Simulation summary

hybrid DFT (HSE06) predicts that a random mixed crystal of ZnTe0.756S0.244 in No. 216 has a computed electronic band gap of 2.16 eV. DFT (r2SCAN) gives a random alloy of Ni3Si0.75Sn0.25 in Pm-3m a mixing energy per atom (ΔE_mix) of 22.2 meV atom⁻¹, an Ω (regular solution model) of 0.474 eV per shared site, a volumetric mass density of 8.60 g cm⁻³ and an excess volume relative to Vegard's law of 0.4 %. r2SCAN with HSE06 band edges predicts that boron on the aluminum site (BAl) in Al1 B1 Ca1 O4 in No. 37 (in the growth that favours it most) has a charge-state +1 formation energy (EF at the VB maximum) of -1.01 eV and a charge-state 0 formation energy (EF at the VB maximum) of 0.39 eV. hybrid DFT (HSE06) predicts that a hydrogen interstitial defect neighboring a hydrogen interstitial defect (H_i–H_i) in quartz (silica) in No. 154 (remark: the host may rearrange around H_i–H_i(-2)) has an association energy (H_i^-1 + H_i^-1 -> (H_i–H_i)^-2, positive means attraction) of -0.63 eV.